Computed values

monoclinic Ta2CrSe6 (#12), nanosheet, 2-layer by MGGAC -> work function 5.24 eV
orthorhombic Pt2Cu5Ge(100) slab (#55), 5.2 Å thick film by HSEsol -> work function 4.64 eV
orthorhombic Sr2Au2Bi(110) slab (#65), 4.5 Å thick film by r2SCAN (remark: doubtful) -> work function 3.20 eV
monoclinic TaSn2S4Se2 (#12), nanosheet, 1-layer-thick film by r2SCAN+D3(BJ) -> work function 5.43 eV
rhombohedral chromium gallium carbide(11-20) slab (#166), 8.5 Å thick film by HSE12 (remark: doubtful) -> work function 4.02 eV
SrAuAg (P-6m2), (11-20) surface, 7.1 Å film by HSE06 (remark: doubtful) -> work function 3.37 eV
tetragonal V5GaAl2(100) slab (#139), 7.3 Å thick film by PBEsol -> work function 4.52 eV
tetragonal MgLu2Ge2(100) slab (#127), 10.6 Å thick film by HSE06 -> work function 3.09 eV
TaMoO4 (I41md), (100) surface, 10.3 Å film by PBEsol (remark: doubtful: the cell isn't fully relaxed) -> work function 4.30 eV
orthorhombic moly disilicide(001) slab (#62), 4.2 Å thick film by r2SCAN -> work function 3.80 eV [measured: MoSi2 (I4/mmm): work function 4.73 eV]
rhombohedral Ca3La2(11-20) slab (#166), 7.5 Å thick film by HSE06 -> work function 2.79 eV
rhombohedral Ru2PtAg(11-20) slab (#160), 4.1 Å thick film by BEEF-vdW -> work function 4.78 eV
Ti7Nb3 (C2/m), (110) surface, 13.0 Å film by HSEsol -> work function 3.93 eV
tetragonal Zr2TiGa2(100) slab (#127), 3.5 Å thick film by r2SCAN+D3(BJ)-ATM -> work function 3.93 eV
rhombohedral SrMgZn2(11-20) slab (#166), 9.2 Å thick film by TASK -> work function 3.20 eV
MgZr2As2 (P4/mbm), (101) surface, 12.8 Å film by LDA -> work function 3.99 eV
tetragonal WMo2O6(001) slab (#136), 16.2 Å thick film by PBEsol -> work function 3.76 eV
Sr4Sb2N, (100) surface slab, about 10 Å thick, orientation given in the ordered crystal's axes, with bismuth in place of the outermost antimony by BEEF-vdW -> work function 3.79 eV
tetragonal AuCu2Zn(100) slab (#139), 5.6 Å thick film by r2SCAN+SOC -> work function 4.59 eV
rhombohedral Ti4Ru(11-20) slab (#166), 6.6 Å thick film by vdW-DF -> work function 3.71 eV
PdAu2Cu2Zn2, (001) surface slab, about 12 Å thick, orientation given in the ordered crystal's axes, with indium in place of the outermost gold by HSE06 -> work function 4.21 eV
tetragonal Mg3PtAu2(101) slab (#123), 9.1 Å thick film by HSE06 -> work function 3.78 eV
tetragonal Sc2NbZn(110) slab (#123), 6.5 Å thick film by r2SCAN+SOC -> work function 3.54 eV
tetragonal Zr3Co2Cu(110) slab (#123), 6.7 Å thick film by PBEsol -> work function 3.79 eV
monoclinic Nb2VSe4(010) slab (#12), 8.6 Å thick film by HSE06 (remark: not the ground state) -> work function 4.62 eV
tetragonal ScZrRuGa(110) slab (#99), 4.6 Å thick film by r2SCAN+SOC -> work function 3.90 eV
tetragonal La4YGa5(101) slab (#123), 14.4 Å thick film by PBEsol -> work function 3.32 eV
tetragonal platinum monoboride(100) slab (#139), 3.8 Å thick film by HSE06 -> work function 5.03 eV
Ru5RhPt2 (P3m1), (11-20) surface, 4.1 Å film by r2SCAN+SOC -> work function 4.72 eV
ZrCoCu2 (I4/mmm), (100) surface, 5.4 Å film by MS0 (remark: doubtful) -> work function 4.10 eV
hexagonal Ti3Pd3Ge2Si(10-10) slab (#189), 5.7 Å thick film by AM05 -> work function 3.45 eV
tetragonal Pt2Au(110) slab (#139), 9.9 Å thick film by r2SCAN+SOC -> work function 5.58 eV